Calculated properties

When a complex of Ge substituting for Al and an Al-site vacancy in wurtzite AlN (charge -1, spin 1/2, about Cs symmetry, nucleus: N with 3 Al at 1.79 to 1.80 Å, 3.4 Å from the atom with the most spin, mean of 2 alike) is calculated with r2SCAN on HSE06 geometries (remark: the sign means little, as η is near 1), the e²Qq/h (¹⁴N) is -0.34 MHz.